First-principles data

r²SCAN predicts that monoclinic Sr3Os2O10 in C2/m, no. 12 has an energy above the convex hull of 0.0 meV/atom, a crystal binding energy relative to isolated atoms of 5.36 eV/atom, a ρ of 6.43 g/cc and a formation energy per atom including spin-orbit coupling of -2.019 eV/atom.